Simulation summary

| crystal | symmetry | functional | result |
|---|---|---|---|
| RbPb2CeCl8 | P2/m | r2SCAN+U | electrons per atom (filled shells, Ce 4f) 1.2; band centre from the valence band top (filled shells, Ce 4f) -0.17 eV; electrons per atom (filled shells, Cl 3p) 5.5; band centre from the valence band top (filled shells, Cl 3p) -2.77 eV |
| NaAgO | I4/mmm, No. 139 | r2SCAN meta-GGA | electrons per atom (filled shells, Ag 4d) 9.7; band centre from the valence band top (filled shells, Ag 4d) -3.28 eV; electrons per atom (filled shells, O 2p) 5.2; band centre from the valence band top (filled shells, O 2p) -2.42 eV |
| K2CeUO6 | Fm-3m, No. 225 | r2SCAN meta-GGA | electrons per atom (filled shells, U 6d) 1.8; band centre from the valence band top (filled shells, U 6d) -2.89 eV; electrons per atom (filled shells, U 5f) 2.5; band centre from the valence band top (filled shells, U 5f) -1.73 eV; electrons per atom (filled shells, O 2p) 4.7; band centre from the valence band top (filled shells, O 2p) -1.74 eV |
| HfRu4Zn2Ge | P4/mmm, No. 123 | r2SCAN meta-GGA | electrons per atom (filled shells, Hf 5d) 3.0; band centre from the Fermi level (filled shells, Hf 5d) -2.59 eV; electrons per atom (filled shells, Ru 4d) 7.6; band centre from the Fermi level (filled shells, Ru 4d) -2.09 eV; electrons per atom (filled shells, Zn 3d) 9.9; band centre from the Fermi level (filled shells, Zn 3d) -6.97 eV |
| Mn3FeO8 | P6_3mc, No. 186 | r2SCAN+U | electrons per atom (filled shells, Mn 3d) 4.8; band centre from the valence band top (filled shells, Mn 3d) -4.07 eV; electrons per atom (filled shells, Fe 3d) 5.6; band centre from the valence band top (filled shells, Fe 3d) -5.70 eV; electrons per atom (filled shells, O 2p) 4.9; band centre from the valence band top (filled shells, O 2p) -3.10 eV |
| La2AgCuO2Se2 | P-4m2, No. 115 | r2SCAN meta-GGA | electrons per atom (filled shells, Cu 3d) 9.8; band centre from the valence band top (filled shells, Cu 3d) -1.57 eV; electrons per atom (filled shells, O 2p) 4.7; band centre from the valence band top (filled shells, O 2p) -3.36 eV; electrons per atom (filled shells, Se 4p) 4.8; band centre from the valence band top (filled shells, Se 4p) -2.98 eV |
| C10H11BrN3O3Re | P-1, No. 2 | r2SCAN+rVV10 | electrons per atom (filled shells, Re 5d) 5.8; band centre from the valence band top (filled shells, Re 5d) -2.28 eV; electrons per atom (filled shells, C 2p) 2.6; band centre from the valence band top (filled shells, C 2p) -5.41 eV; electrons per atom (filled shells, O 2p) 4.5; band centre from the valence band top (filled shells, O 2p) -5.73 eV |
| PdAu2Ga6 | Immm | r2SCAN meta-GGA | electrons per atom (filled shells, Ga 4p) 2.0; band centre from the Fermi level (filled shells, Ga 4p) -3.82 eV |